{"formula": "amorphous mixed oxide of indium, gallium and zinc in the atomic proportions 4:2:3", "case": "Zn atom (bonded to 4 O at 1.89 to 2.08 Å), defect-free, quenched sample 2", "xc": "r2SCAN with semicore states", "remark": "such values missed their lab check; a learned potential made the glass", "⁶⁷Zn NQCC (C_Q) [MHz]": -33.7}
{"formula": "the gas-phase dissociation SnH2Cl⁻ → SnH2⁻ + Cl", "xc": "ωB97M-V//ωB97X-D3(BJ)", "remark": "not checked against measurements", "fragmentation energy at 0 K [eV]": 4.26}
{"formula": "parallel bilayer of boron phosphide on WS2 in AbA Bc stacking", "case": "sites lettered from the bottom, anions in capitals, strained to a common lattice", "xc": "rev-vdW-DF2 in Quantum ESPRESSO on VASP's geometries", "remark": "not checked against measurements", "dipole potential step (upper vacuum relative to lower vacuum) [mV]": 181.6}
{"formula": "nitrogen incorporated in place of oxygen in an amorphous InGaZnO4 network quenched at 270 kelvin per picosecond", "xc": "HISS", "remark": "a learned potential made the glass; not checked against measurements, and a related check on crystals missed", "SD of the (+1/-1) CTL over sites [eV]": 0.34, "width (standard deviation) of the distribution over sites of VBM-referenced (+1/-1) transition levels [eV]": 0.33}
{"formula": "bare W(110) as against amorphous SiO2 with 4.1 × 10¹⁴ OH/cm²", "case": "initial uptake of MoOCl4 after the inhibitor bis(dimethylamino)dimethylsilane (100 Pa; a layer with a one-molecule gap in each cell wherever it stays), precursor at 10 Pa", "xc": "transition-state theory on r2SCAN+rVV10 (no better than guessing on published processes)", "remark": "this method missed its lab check on sticking probabilities; first steps on ideal surfaces, not a film's selectivity; one patch of a glass that a learned potential made; the slab has a lower form; this approach missed its lab check on selectivity; uptake on W(110) may be too high", "log10(R_W(110)/R_SiO2) for uptake at 250 °C": 5.2}
{"formula": "amorphous mixed oxide of indium, gallium and zinc in the atomic proportions 1:4:1", "case": "O atom (neighbours Ga at 1.81 Å (which has 3 O), Ga at 1.92 Å (6 O), Ga at 1.94 Å (5 O); 3.24 Å from the defect) at an O vacancy (charge +1; the missing O was bonded to 1 In, 2 Ga and 1 Zn; nearest metals Ga at 1.7 Å, Zn at 2.0 Å, Ga at 2.3 Å, In at 2.4 Å and Ga at 3.5 Å)", "xc": "LAK on r2SCAN geometries", "remark": "a learned potential made the glass; this form is never the stable one in HSE06", "s contribution to the local spin moment in the PAW sphere [electrons]": 0.003, "p-orbital spin population in the atom's PAW sphere [electrons]": 0.046}
{"formula": "a-Al2O3 (7.2 OH/nm²)", "case": "reaction O-[C3H9Si]* + MoO2Cl2 → O-MoOCl2(O[C3H9Si])* at a full inhibitor layer of (diethylamino)trimethylsilane (bound by SiMe3(NEt2) + H* → SiC3H9* + C4H11N; 2.7 per nm²), 1.11 nm² cell, gas at 10 Pa", "xc": "transition-state theory on optB88-vdW//r2SCAN+rVV10", "remark": "not checked against measurements; one patch of a glass that a learned potential made; the product can fall back, so it assumes a further step that takes 1 s; the slab has a lower form; with estimated vibrations", "log10 of the site-normalized net reaction rate in s⁻¹ at 250 °C, with competing channels neglected": -9.1, "log10 of the site-normalized net reaction rate in s⁻¹ at 400 °C, with competing channels neglected": -10.2, "log10 of the site-normalized net reaction rate in s⁻¹ at 550 °C, with competing channels neglected": -10.9}
{"formula": "aqueous equilibrium [Co(H2O)6]²⁺ + P2O7⁴⁻ ⇌ [Co(P2O7)(H2O)4]²⁻ + 2 H2O", "case": "ligand, in any protonation state: pyrophosphate", "xc": "ωB97M-V/SMD//B3LYP-D4 with 12 explicit outer waters", "remark": "this method missed its lab check; the method's mean absolute error on like measurements is 1.8 log units", "lg K for complex formation at 25 °C": 14.0, "ΔG°_rxn(25 °C) [kJ/mol]": -80.1}
{"formula": "amorphous Al2O3 on β-Ga2O3(-201)", "case": "O atom (bonded to 3 Al at 1.76 to 1.93 Å; 5.0 Å into the amorphous Al2O3 from the interface) in a stack", "xc": "PBEsol ΔSCF on HSE06 geometries", "remark": "atoms' shifts narrowly missed their lab check; one small model of the interface; the glass has partly ordered; includes this model's interface dipole", "ΔBE of O 1s (reference: mean line inside β-Ga2O3) [eV]": 0.10, "initial-state part of the O 1s shift (relative to the mean line inside the β-Ga2O3) [eV]": -0.86, "final-state (screening) part of the O 1s shift (relative to the mean line inside the β-Ga2O3) [eV]": 0.96}
{"formula": "gas-phase reaction Cu(iPr-amd)2 + H2O → Cu(OH)(iPr-amd) + HiPr-amd", "case": "iPr-amd: N,N'-diisopropylacetamidinato", "xc": "ωB97M-V", "magnitude of the imaginary frequency at the transition state [cm-1]": 364, "transition-state O-H bond length (bond being broken) [Å]": 1.123, "transition-state Cu-N bond length (bond being broken) [Å]": 2.945, "length of the incipient N-H bond at the first-order saddle point [Å]": 1.390, "length of the incipient Cu-O bond at the first-order saddle point [Å]": 2.036}
{"formula": "gas-phase dissociative electron attachment e⁻ + MoCl4(OiPr) → MoCl3(OiPr)⁻ + Cl", "xc": "r2SCAN-D4//ωB97X-D3(BJ)", "remark": "not checked against measurements", "thermochemical threshold at 0 K [eV]": 0.52}
{"formula": "gas-phase reaction Si(NMe2)3(OMe) → SiH(NMe2)3 + HCHO", "xc": "CCSD(T)//PBE0-D3(BJ)", "remark": "not checked against measurements", "reaction enthalpy at 298 K [kJ/mol]": 204.2}
{"formula": "α-quartz SiO2", "sg": "P3221", "case": "Mg on Si's site next to Sn on Si's site, charge -2", "xc": "r²SCAN", "net Bader charge of one silicon atom located 4.7 Å from the centre of the defect [e]": 3.22, "net Bader charge of one oxygen atom located 4.9 Å from the centre of the defect [e]": -1.62}
{"formula": "3C-carborundum", "sg": "F-43m", "case": "Ca_Si defect, charge -1, 1 unpaired electron", "xc": "HSE06", "remark": "from a small supercell, whose images affect the defect strongly", "minimum principal value of the onsite force-constant tensor Φii of the calcium atom [eV/Å²]": 14.3, "intermediate principal value of the onsite force-constant tensor Φii of the calcium atom [eV/Å²]": 15.6, "on-site IFC of Ca (stiffest axis) [eV/Å²]": 17.1}
{"formula": "gas-phase reaction Al(N(CH3)2)2F → AlH(N(CH3)2)F + CH3NCH2", "xc": "transition-state theory on CCSD(T)//PBE0-D3(BJ) with Lindemann falloff", "remark": "the same calculation in ωB97M-V missed its lab check on main-group rates", "log10 of the rate coefficient in s⁻¹ at 300 °C with N2 as bath gas at 100 Pa": -2.8}
{"formula": "zinc-blende GaSb", "sg": "F-43m", "case": "interstitial H, with the pure elements as reservoirs", "xc": "rev-vdW-DF2 with HSE06 band edges", "remark": "an unsure finite-size correction; not checked against measurements", "midgap formation energy [eV]": 1.24, "energetically most favorable charge state, Fermi level halfway between VBM and CBM [e]": -1}
{"formula": "the transition state of the gas-phase ligand exchange SiBr4 + AlH3 → SiHBr3 + AlH2Br", "case": "singlet path, step 2 of 2", "xc": "ωB97X-D3(BJ)", "Al–Br distance (bond formed in the reaction) [Å]": 2.38, "Mayer bond order of the Al–Br bond formed in the reaction": 0.73}
{"formula": "clean Co(0001)", "case": "surface Co atom (bonded to 12 Co; 1.9 Å below the surface's top heavy atom; one of 16 alike)", "xc": "r2SCAN on r2SCAN+rVV10 geometries", "Bader charge on Co in the ground state [e]": 0.02, "Bader charge of Co with the core hole (hole charge included) [e]": -0.08, "Co local magnetic moment (spin part, ground state) [Bohr magnetons]": 1.80, "local spin magnetic moment on Co in the core-hole state [Bohr magnetons]": 0.50}
{"formula": "gas-phase dissociation Se2⁻ → Se⁻ + Se", "case": "parent molecule: diselenium", "xc": "ωB97M-V//ωB97X-D3(BJ)", "remark": "not checked against measurements", "fragmentation energy at 0 K [eV]": 3.12}
{"formula": "monoclinic hafnium dioxide", "sg": "P21/c", "case": "Mo_i defect, net spin 1 μB at charge -1 and 0 μB at charge -2", "xc": "DD-r2SCAN", "trap level Et − Ev (−1/−2) [eV]": 5.89, "trap depth Ec − Et (−1/−2) [eV]": 0.69}
{"formula": "amorphous SiBCN with 8% H (modelled as Si28B24N54C8H10)", "case": "one Kr atom, at one cell's lowest site, centred 2.6 Å from the nearest atom of the undisturbed glass, closest contact Kr to H 2.64 Å, at rest", "xc": "r2SCAN+rVV10", "remark": "the glass is a bond-switching model", "highest harmonic vibrational wavenumber of the guest in the rigid glass [cm-1]": 120, "ω_harm of the guest (2nd highest mode, fixed host) [cm-1]": 80, "3rd highest harmonic vibrational wavenumber of the guest in the rigid glass [cm-1]": 50}
{"formula": "the aqueous oxidation of the Si-Si bond of Si(OH)3-SiH3 (a cluster model of silicon) by Br2", "case": "3 further explicit waters, etchant at 1 mol/L, one-step oxidation", "xc": "ωB97M-V/SMD//B3LYP-D4", "remark": "this method missed its lab check; a structure keeps a stray imaginary mode", "reactant complex (RC) electronic energy relative to infinitely separated reactants [kJ/mol]": -39.8}
{"formula": "decomposition of surface-bound RuO(C2H5)F3 to surface-bound RuO(C2H4)F3 and hydrogen adatom on Ru(0001)", "xc": "harmonic transition-state theory on optB88-vdW//rev-vdW-DF2", "remark": "the same calculation in rev-vdW-DF2 missed its lab check on barriers", "lg(k_fwd/s⁻¹) at 200 °C": 4.6, "lg(k_fwd/s⁻¹) at 300 °C": 6.0, "lg(k_fwd/s⁻¹) at 400 °C": 7.0, "lg(k_rev/s⁻¹) at 300 °C, site-normalised, unit coverages": 4.8}
{"formula": "an extra Mo atom in amorphous Zr2Al2O7", "case": "charge +4, Fermi level at mid-gap, mean over cells' lowest sites", "xc": "DD-PBE0 on r2SCAN geometries", "remark": "not checked against measurements; a learned potential made the glass", "E_sol (ref. free Mo atom) [eV]": -5.15}
{"formula": "sinoite (disilicon dinitride oxide)", "case": "Ru_i defect", "xc": "r2SCAN with HSE06 band edges", "remark": "a lower state may be missing; less sure for a partly filled d or f shell; an unsure finite-size correction; the host's gap may be too narrow", "trap level Et − Ev (+2/+1) [eV]": 1.62, "trap depth Ec − Et (+2/+1) [eV]": 5.00}
{"formula": "electron-impact ion-pair formation from gas-phase MnO2F giving MnO2⁺ and F⁻", "xc": "B2GP-PLYP-D3(BJ)//ωB97X-D3(BJ)", "remark": "not checked against measurements; the double hybrid and the other functionals disagree; a ground state's spin is unsure; spin-contaminated; an electronic state is unsure", "thermochemical threshold at 0 K [eV]": 13.14}
{"formula": "the aqueous equilibrium [CoCl5(H2O)]²⁻ + Cl⁻ ⇌ [CoCl6]³⁻ + H2O", "xc": "PBE0-D3(BJ)/SMD//B3LYP-D4 with 12 explicit outer waters", "remark": "the same calculation in ωB97M-V/SMD missed its lab check; the method's mean absolute error on like measurements is 2.2 log units; a species may have a lower form; a closed shell was kept, though an open one is lower; a species often fell apart among outer waters", "lg K for complex formation at 25 °C": -6.9}
{"formula": "entrance-channel complex of the gas-phase MoO2Cl2 + N2H4 → MoO(NH2NH)(OH)Cl2 addition", "case": "singlet", "xc": "r2SCAN-D4//ωB97X-D3(BJ)", "remark": "not checked against measurements", "enthalpy relative to the separated reactants at 298 K [kJ/mol]": -87.5}
{"formula": "P at the Σ9 symmetric tilt grain boundary with [1-10] tilt axis and (221) habit plane in fcc Ir", "case": "one solute atom per 0.89 nm²", "xc": "r²SCAN", "remark": "only its sign was checked against measurements", "change in Griffith work of interfacial separation per solute atom (Rice-Wang, negative if embrittling), solute at the energetically preferred site on either fracture surface [eV]": -1.53, "solute-induced change in work of separation, with the solute at its most stable site on either fracture surface [J/m2]": -0.28}
{"formula": "SiH2(NMe2)2 adsorbed on Si(100)-(2×1), with one Cl on each dimer atom", "case": "coverage 0.85 per nm², intact", "xc": "rev-vdW-DF2//r2SCAN+rVV10", "remark": "not checked against measurements", "adsorption energy E_ads (negative = exothermic) [eV]": -0.37}
{"formula": "divanadium nitride (V2N)", "sg": "P-31m", "case": "hydrogen trapped by the nitrogen vacancy, the lowest of the inequivalent N sites, H next to 6 V", "xc": "r²SCAN", "remark": "not checked against measurements", "interstitial H–vacancy binding energy without zero-point correction (positive = attractive) [eV]": 0.62, "ZPE-corrected binding energy of interstitial hydrogen to the vacancy (positive for attraction) [eV]": 0.61}
{"formula": "gaseous W(PF3)3⁺", "case": "doublet, cation of: tris(trifluorophosphine)tungsten", "xc": "ωB97X-D3(BJ)", "energy of zero-point vibrations [eV]": 0.906}